Calculated properties

Formula & Symmetry & System & Method & Remark & Result \\
\hline
bare (100) face of TiN & - & C atom (in C4H10N; bonded to 3 H and C; one of 3 alike) of the adsorbed product of the step SiH2(NHtBu)2 → SiH2(NHtBu)* + NHtBu*, coverage 0.86 per nm² & r2SCAN on r2SCAN+rVV10 geometries & the program warned about the relaxation's electronic state; the product may have lower forms; the hole is probably overscreened in this small cell & atoms-in-molecules (AIM) charge on C with the core vacancy present and its charge counted -1.10 e; adsorbate's uptake of Bader electrons in response to core ionisation (overstates the charge transfer) 0.63 \\
Si$_{0.5}$Ge$_{0.5}$(100)-(2×1):Cl with one Cl per dimer atom & - & C atom (in C2H6, which has no bond to the surface; bonded to 3 H and C; one of 2 alike) of reacted InMe3 (split into CH3ClIn (with Cl from the slab, on Si) and C2H6 (with no bond to the surface)), coverage 0.82 per nm² & r2SCAN on r2SCAN+rVV10 geometries & one random arrangement of the alloy; other products may be lower & net Bader charge of the carbon atom in the ground state 0.04 e; atoms-in-molecules (AIM) charge on C with the core vacancy present and its charge counted -1.12 e; adsorbate's uptake of Bader electrons in response to core ionisation (overstates the charge transfer) 0.13; spread of initial-state C 1s binding-energy shifts over like sites (maximum minus minimum) 0.20 eV \\
bare Cu(110) slab & - & C atom (in C2H5Zn; bonded to 2 H, C and Zn) of the adsorbed product of the step ZnEt2 → ZnEt* + Et*, coverage 0.93 per nm² & r2SCAN on r2SCAN+rVV10 geometries & the product may have lower forms & net Bader charge of the carbon atom in the ground state -0.28 e; atoms-in-molecules (AIM) charge on C with the core vacancy present and its charge counted -1.12 e; adsorbate's uptake of Bader electrons in response to core ionisation (overstates the charge transfer) 0.65 \\
one additional C atom incorporated in an amorphous W$_{64}$B$_{20}$N$_{16}$ matrix & - & in one cell, at the highest saddle of the easiest endless path, with nearby atoms B 1.57, B 1.66, W 2.07, W 2.09, W 2.18 Å away & DFT (r2SCAN) & a learned potential made the glass & Bader charge Q$_{B}$ of carbon -1.94 e; approximate partial molar volume of carbon (per atom) 7.3 Å³; largest single-atom displacement in the host matrix (species: W) 0.67 Å \\
bare β-Si$_{3}$N$_{4}$ (0001) surface & - & C atom (bonded to H, N and 2 C; one of 2 alike) of intact adsorbed SiH3(NiPr2), coverage 0.67 per nm² & r2SCAN on r2SCAN+rVV10 geometries & the surface is metastable, as it has a lower form; at best metastable, as a reacted form is lower & net Bader charge of the carbon atom in the ground state 0.41 e; atoms-in-molecules (AIM) charge on C with the core vacancy present and its charge counted -0.71 e; adsorbate's uptake of Bader electrons in response to core ionisation (overstates the charge transfer) 0.17 \\
surface-hydroxylated bixbyite-structured In$_{2}$O$_{3}$(111) bearing 3.4 bridge-bonded OH per nm² & - & C atom (in C4H10Ga; bonded to 3 H and C; one of 2 alike) of the adsorbed product of the step O-H* + GaEt3 → O-GaEt2* + C2H6, coverage 0.56 per nm² & r2SCAN on r2SCAN+rVV10 geometries & the product may have lower forms & net Bader charge of the carbon atom in the ground state 0.09 e; atoms-in-molecules (AIM) charge on C with the core vacancy present and its charge counted -1.06 e; adsorbate's uptake of Bader electrons in response to core ionisation (overstates the charge transfer) 0.10; spread of initial-state C 1s binding-energy shifts over like sites (maximum minus minimum) 0.29 eV \\
hydroxylated wurtzite ZnO(10-10), with 3.0 terminal OH, 3.0 bridging OH and 3.0 H2O per nm² & - & C atom (in C2H6Al; bonded to 3 H and Al; one of 2 alike) of the adsorbed product of the step O-H* + AlMe3 → O-AlMe2* + CH4, coverage 0.75 per nm² & r2SCAN on r2SCAN+rVV10 geometries & the product may have lower forms & net Bader charge of the carbon atom in the ground state -0.64 e; atoms-in-molecules (AIM) charge on C with the core vacancy present and its charge counted -1.33 e; adsorbate's uptake of Bader electrons in response to core ionisation (overstates the charge transfer) 0.09; spread of initial-state C 1s binding-energy shifts over like sites (maximum minus minimum) 0.05 eV \\
low-cristobalite SiO$_{2}$(101) with surface fluorine at an areal density of 4.9 nm⁻² & - & C atom (bonded to 3 H and N; one of 4 alike) of intact adsorbed SiMe2(NMe2)2, coverage 0.61 per nm² & r2SCAN on r2SCAN+rVV10 geometries & - & net Bader charge of the carbon atom in the ground state 0.24 e; atoms-in-molecules (AIM) charge on C with the core vacancy present and its charge counted -0.82 e; adsorbate's uptake of Bader electrons in response to core ionisation (overstates the charge transfer) 0.09; spread of initial-state C 1s binding-energy shifts over like sites (maximum minus minimum) 0.22 eV \\
bare (10$\bar{1}$0) face of GaN & - & C atom (bonded to O and W; one of 5 alike) of intact adsorbed W(CO)6, coverage 1.01 per nm² & r2SCAN on r2SCAN+rVV10 geometries & at best metastable, as a reacted form is lower; less sure, as electrons probably drifted into a level that the hole pulls down & atoms-in-molecules (AIM) charge on C with the core vacancy present and its charge counted 0.10 e; adsorbate's uptake of Bader electrons in response to core ionisation (overstates the charge transfer) 0.35 \\
4H-SiC & P63mc & Mg on Si's site next to Ti on Si's site, 4H polytype, charge -2, on the Si site with 4 C at 1.88 to 1.89 Å & DFT (r2SCAN) & - & C Bader charge (one atom, 1.3 Å from the defect center) -2.40 e; average net Bader charge of 2 carbon atoms at a distance of 2.5 Å from the defect centre -2.56 e; average net Bader charge of 2 carbon atoms at a distance of 2.6 Å from the defect centre -2.76 e; average net Bader charge of 2 silicon atoms at a distance of 2.7 Å from the defect centre 2.75 e; C Bader charge (one atom, 3.4 Å from the defect center) -2.55 e; Si Bader charge (one atom, 3.4 Å from the defect center) 2.74 e \\
Ir(111) slab with a p(2×2) array of O adatoms in threefold fcc positions (¼ monolayer) & - & C atom (bonded to 2 H and O, and to Ir of the surface) of intact adsorbed HCHO, coverage 0.98 per nm² & r2SCAN on r2SCAN+rVV10 geometries & at best metastable, as a reacted form is lower & net Bader charge of the carbon atom in the ground state 0.30 e; atoms-in-molecules (AIM) charge on C with the core vacancy present and its charge counted -0.54 e; adsorbate's uptake of Bader electrons in response to core ionisation (overstates the charge transfer) 0.81 \\